| crystal | space group | system | method | remark | result |
|---|---|---|---|---|---|
| bare (0001) surface of β-Si$_3$N$_4$ | - | band of the rock of CH3 bonded to C (mixed with the rock of CH3 bonded to N; rock of CH2 bonded to C and N; the highest in wavenumber of 4 such; 2 modes per cell) at the reacting site after the step Hf(NEtMe)4 → Hf(NEtMe)3* + NEtMe*, cell area 1.5 nm² | GGA-PBEsol | not checked against measurements; the product may have lower forms | integrated IR absorption intensity per cell, polarised along the surface normal 4.3 km/mol |
| the gas-phase dissociation Nb(OMe)2 → Nb(OMe) + OCH3 | - | - | ωB97M-V//ωB97X-D3(BJ) | not checked against measurements | BDE at 0 K 5.12 eV |
| nonpolar orthorhombic Pbcn polymorph of HfO$_2$ at an Co cation fraction of 3.12% and a compensating O-vacancy site fraction of 1.56% | - | fully relaxed Hf$_{31}$CoO$_{63}$ supercell, one special quasi-random structure | r²SCAN+rVV10 | - | cell volume normalised by the number of cation sites 36.35 Å³; net spin moment per supercell from a spin-parallel start 3 μB |
| hydroxyl-covered monoclinic HfO$_2$(-111) with OH densities of 2.3 nm⁻² (terminal) and 2.3 nm⁻² (bridging) | - | surface O atom (bonded to 2 H and Hf; donating an H bond to O; 0.1 Å above the adsorbate-free surface's top heavy atom) beside reacted HCl (split into Cl (on Hf) and H (on O)), 0.76 nm⁻² coverage | r²SCAN ΔSCF on r²SCAN+rVV10 geometries | its lab check passed, but had no case like this; other products may be lower | O 1s core-electron binding energy (CEBE) from the adsorbate-free substrate's vacuum level on a scale anchored to one measured line 538.76 eV; O 1s binding energy shift relative to the substrate peak 3.56 eV; initial-state term of ΔE$_B$(O 1s) relative to the substrate line 1.68 eV; final-state (screening) contribution to the O 1s binding energy shift from the substrate line 1.88 eV |
| dissociation of adsorbed BHF$_2$ into adsorbed BF$_2$ and H on Rh(111) | - | - | harmonic transition-state theory on rev-vdW-DF2 | this method missed its lab check on barriers; no saddle, as the path falls straight to the products; a reactant or product has no intact minimum | common logarithm of the rate constant of the back reaction in s⁻¹ per site, at 300 °C and unit coverages 5.3 |
| displacement of H$_2$O from neutral [FeF$_2$(H$_2$O)$_4$] by F⁻ in water to give the [FeF$_3$(H$_2$O)$_3$]⁻ anion | - | - | ωB97M-V/SMD//B3LYP-D4 with 12 explicit outer waters | this method missed its lab check; the method's mean absolute error on like measurements is 1.8 log units | log K for binding at 25 °C -1.2; standard Gibbs energy of reaction (Δ$_r$G°) at 25 °C 6.6 kJ/mol |
| Pt-for-Mo substitution in a freestanding 2H-phase MoTe$_2$ monolayer | - | - | HSE | a hybrid suits the metal reservoir poorly; a lower bound, as the guest's own compounds aren't counted; not checked against measurements | energy of formation when neutral, molybdenum-rich, taking platinum from its fcc crystal 1.70 eV; energy of formation when neutral, tellurium-rich, taking platinum from its fcc crystal 0.70 eV |
| (0001)-oriented alpha-quartz SiO$_2$ substrate with 9.7 geminal surface hydroxyls per nm² | - | ordered monolayer of the silanetriol C11H26O3Si (O-H* + R-Si(OH)3 → O-Si(OH)2R* + H2O, R = undecyl), molecules packed at 4.87 per nm², 1 to a cell | optB88-vdW on rev-vdW-DF2 geometries | not checked against measurements; the silanes aren't cross-linked; includes a rearrangement of the surface | average reaction energy per adsorbate (uncoated surface and gas as reference, negative = favourable) -1.75 eV |
| reaction MoO2(acac)2(g) + 4/3 O3(g) → Mo(s) + 10 CO(g) + 7 H2(g) | - | acac: acetylacetonate | ωB97M-V with measured sublimation enthalpies | this method missed its lab check | ΔH$_r$ at 298 K -1.32 eV |
| HF on Si-terminated TaSi$_2$(10-12) | - | - | rev-vdW-DF2 | - | ΔZPE_ads 0.03 eV; Bader charge on the adsorbate (net) -0.09 e; adsorption-induced work function change at a coverage of one adsorbate per 1.53 nm² 0.32 eV; top harmonic vibrational frequency of the adsorbed species 3562 cm⁻¹ |
| Cl-covered Si(110) | - | band of the Si-Cl stretch of Cl bonded to Si (one mode per cell) at the reacting site before the step H(g) + Cl* → HCl(g) (at a surface Si atom), 1.3 nm² cell | rev-vdW-DF2 | - | harmonic normal-mode frequency 535 cm⁻¹ |
| Σ3 (111)[1-10] symmetric tilt CSL boundary in CsCl-type IrAl with Al substituted by Ti | - | area per solute atom of 0.62 nm² | GGA-PBEsol | not checked against measurements; the fracture surfaces are metastable | free-surface minus interface segregation energy per solute atom (Rice-Wang, negative = embrittling), with the solute at its as-cleaved surface site 0.79 eV |
| As dangling bond with two Ga and one Al back bonds near the interface between Al$_2$O$_3$ and As-terminated GaAs(001) | - | 1.0 Å into the GaAs from interface 2, the lower As-terminated (001) face of GaAs against Al2O3, total charge 0, reaction: among the atoms of As• + HF, a step that breaks As-H and Al-F and forms As-H and Al-F | r²SCAN | one path at one site in one model; a more direct path may be much lower; an end point may not be fully relaxed; more than one step, with one saddle converged; not checked against measurements | E$_a$ (forward) 1.94 eV; energy of the transition state relative to the final state 0.82 eV |
| amorphous ternary oxide containing indium and zinc in a mole ratio of 1 to 1 | - | In atom (neighbours O at 2.13, 2.17, 2.18, 2.20, 2.21 and 2.58 Å; nearest metal Zn at 2.97 Å; 4.7 Å from the defect) at an O vacancy (charge +1; the missing O was bonded to 1 In and 2 Zn; nearest metals Zn at 1.7 Å, Zn at 1.9 Å, In at 2.1 Å, Zn at 3.4 Å and Zn at 3.5 Å) | r²SCAN | a learned potential made the glass; this form is never the stable one in HSE06 | N$_s$↑ − N$_s$↓ in the atom's PAW sphere 0.001 electrons; p spin population ρ$_p$ inside the atom's PAW sphere 0.000 electrons; d-projected spin population within the atomic PAW sphere 0.000 electrons |
| reaction W((CH3)3CN)(N(CH3)2)* → W((CH3)3CN)* + N(CH3)2* on W(110) | - | - | RPBE//rev-vdW-DF2 | this method puts whole depositions too far uphill; a bond is so stretched that an adsorbate may be little more than its pieces; a ligand is bound by another atom than usual | reaction energy with each species adsorbed separately 0.51 eV |
| aqueous cleavage of the Si-O bond of Si(CH3)2(OSi(CH3)3)-OSi(CH3)3 by OH⁻ | - | 3 additional explicit H₂O, etchant at 1 mol L⁻¹, associative reaction path | ωB97M-V/C-PCM//B3LYP-D4 | this method missed its lab check; the change with temperature is unreliable | lg(k/s⁻¹) per bond from Eyring theory at 80 °C and c(etchant) = 1 mol/L -2.1 |
| conversion of MoO$_2$(NH$_2$)Cl* and H* to MoO$_2$(NH$_2$)* and HCl* on the mixed Mo–N termination of β-Mo$_2$N(001) | - | - | RPBE//rev-vdW-DF2 | probably too high; only an estimate, as no saddle converged; the top lies below the separated reactants or products | activation barrier with respect to the separately adsorbed reactants 2.22 eV |
| anatase titania | I4$_1$/amd, tetragonal | interstitial silver | DD-RSH-CAM | - | shortest Ag–O separation, defect charge +3 1.94 Å; shortest Ag–O separation, defect charge +2 2.06 Å; shortest Ag–O separation, defect charge +1 2.17 Å |
| gaseous CFClBrI | - | name: bromochlorofluoroiodomethane | ωB97M-V//ωB97X-D3(BJ) | - | first vertical ionization energy 9.89 eV; adiabatic ionization potential 9.73 eV |
| reaction C$_2$H$_5$* + O* → C$_2$H$_4$* + OH* on the Ir(111) surface | - | - | rev-vdW-DF2 | this method missed its lab check | activation barrier with respect to the separately adsorbed reactants 1.17 eV |
| [As(C$_4$H$_3$O$_6$)(OH)$_3$]⁻(aq) | - | octahedral, singlet, ligand bound by 2 alcohol O and 1 carboxyl O, protonated at carboxyl O; ligand, in any protonation state: L-tartrate | B3LYP-D4/C-PCM with no outer waters | - | highest harmonic frequency 3772 cm⁻¹ |
| homogeneous gas reaction in which IrCl(CO)$_3$ oxidatively adds H$_2$O to afford IrH(OH)Cl(CO)$_3$ | - | - | CCSD(T)//ωB97X-D3(BJ) | the same calculation in ωB97M-V missed its lab check on activation energies; its basis overbinds saddles with such heavy atoms, so the barrier is probably too low | singlet TS enthalpy relative to isolated reactants (T = 298 K) 184.2 kJ/mol |
| surface reaction Ti(CH$_3$)Cl$_3$(ads) + SiI$_3$(ads) → Ti(CH$_3$)Cl$_2$(ads) + SiClI$_3$(ads) on Si-terminated C54 TiSi$_2$(111) | - | - | harmonic transition-state theory on r²SCAN+rVV10//rev-vdW-DF2 | the same calculation in rev-vdW-DF2 missed its lab check on barriers; a pose that displaces a surface atom is lower; close to its periodic image, so may depend on the cell's size; further bonds break past the saddle | common logarithm of the rate constant of the back reaction in s⁻¹ per site, at 300 °C and unit coverages 13.0 |
| aqueous conversion of [MoO2F2(OH)]⁻ (distorted trigonal bipyramidal, singlet) to [MoO2F2(OH)(H2O)]⁻ (octahedral, singlet) | - | stoichiometry completed with H₂O(l) | ωB97M-V/SMD//B3LYP-D4 with no outer waters | not checked against measurements | change in standard Gibbs free energy at 25 °C 3.6 kJ/mol |
| sinoite (disilicon dinitride oxide) | - | oxygen–silicon divacancy, charge 0, spin 1, about C1 symmetry, nucleus: Si with 1 O at 1.62 Å and 3 N at 1.70 to 1.74 Å, 3.4 Å from the atom with the most spin | HSE | the ground state is unsure; the isotropic part lacks core polarization | Si-29 contact hyperfine constant 16.7 MHz; anisotropic part b of the silicon-29 hyperfine interaction (where A∥ = a + 2b) -0.88 MHz |
| c-CH(SiI)CHCHCHCH adsorbed on the Si-terminated h-MoSi$_2$(10-11) surface | - | - | RPBE//rev-vdW-DF2 | the same calculation in rev-vdW-DF2 missed its lab check | formation energy (gas-phase reference states: HI, SiH$_4$, CH$_4$, H$_2$) 5.30 eV |
| reaction cyclo[CH(Si)CHCHCHCH]* → (Cp)* + Si* on Si-terminated NbSi2(10-12) | - | - | harmonic transition-state theory on rev-vdW-DF2 | this method missed its lab check on barriers; the barrier may be too low, as DFT didn't follow the whole path | lg(k$_{fwd}$/s⁻¹) at 200 °C 3.3; lg(k$_{fwd}$/s⁻¹) at 300 °C 5.2; lg(k$_{fwd}$/s⁻¹) at 400 °C 6.5; common logarithm of the rate constant of the back reaction in s⁻¹ per site, at 300 °C and unit coverages 6.3 |
| zincblende boron phosphide | F-43m, cubic | interstitial hydrogen, q = +1, no scattering by free electrons or holes | r²SCAN + T-matrix and Boltzmann transport | this method missed its lab check on dopants that give free carriers; rough, as an atom is too loosely held to be harmonic; its structure depends on the supercell's size | κ$_{lat}$(300 K) at a defect concentration of 1×10¹⁷ cm⁻³ 471 W/(m K); 300 K lattice thermal conductivity at a defect density of 1E18 cm-3 457 W/(m K); lattice thermal conductivity at 300 K for a defect concentration of 1 × 10¹⁹ cm⁻³ 380 W/(m K); lattice contribution to the thermal conductivity at 300 K with 1 × 10²⁰ defects per cm³ 212 W/(m K); lattice thermal conductivity (LTC) with 1 × 10^21 defects/cm^3 at T = 300 K 87.9 W/(m K) |
| gas-phase reaction ZnBr2 + HF → ZnFBr + HBr | - | - | r²SCAN-D4//PBE0-D3(BJ) | not checked against measurements; the saddle lies below the separated products; the barrier from the reactants' complex may be much higher | H$_{TS}$ − ΣH(separated reactants) at 298 K, one step 34.9 kJ/mol |
| gas-phase protolysis Co(acac)2 + HCl → Co(acac)Cl + Hacac | - | Hacac: acetylacetone (enol), acac: acetylacetonate | ωB97M-V//ωB97X-D3(BJ) | this method missed its lab check on transition metals' reaction enthalpies | molar reaction enthalpy Δ$_r$H at T = 298 K 34.3 kJ/mol; Gibbs free energy of the products relative to the reactants at 100 °C and 1 bar 14.9 kJ/mol; Gibbs free energy of the products relative to the reactants at 200 °C and 1 bar 9.4 kJ/mol; Gibbs free energy of the products relative to the reactants at 300 °C and 1 bar 4.2 kJ/mol; Gibbs free energy of the products relative to the reactants at 400 °C and 1 bar -1.0 kJ/mol |
| WSi$_2$ (tungsten disilicide) | I4/mmm, tetragonal | lithium diffusion via vacancies, Si-substitutional, in a pair with V_Si, rich limits at Δμ$_i$ = 0 or zero vacancy formation energy, whichever is reached first, without other compounds | optB86b-vdW on r²SCAN geometries | the same calculation in r2SCAN missed its lab check; may not be converged with the cell's size; diffusion in real samples may be far faster | diffusion activation energy at the equilibrium vacancy concentration under W-rich conditions 2.27 eV; diffusion activation energy at the equilibrium vacancy concentration under Si-rich conditions 2.73 eV |
| gaseous SiH2(NsBu2) | - | name: (di-sec-butylamido)dihydridosilicon | ωB97X-D3(BJ) | - | central atom–ligand distance d(Si–H) 1.495 Å; Si–N distance 1.722 Å; H–Si–H interatomic angle 110 degrees; smallest hydrogen–silicon–nitrogen angle 107 degrees; largest H–Si–N bond angle 109 degrees |